First-principles data

r²SCAN+D3(BJ) run on AlInSi2S6 [P312] finished: bulk elastic modulus = 40 GPa
PET-OMAD-S (machine-learned potential) run on Sc4BAs2 [I4/mmm] finished: bulk elastic modulus = 83 GPa